According to r²SCAN on HSE06 geometries, the Ga–Fe complex (Ga_Si–Fe_i) in Si (charge 0, spin 3/2, about C3v symmetry, nucleus: Si with 4 Si at 2.34 to 2.39 Å and 1 Fe at 2.45 Å, 2.45 Å from the atom with the most spin, mean of 3 alike) (remark: the isotropic part lacks core polarization) has an isotropic ²⁹Si hyperfine coupling a of -4.91 MHz and an axial ²⁹Si hyperfine coupling b (A∥ = a + 2b) of 1.57 MHz.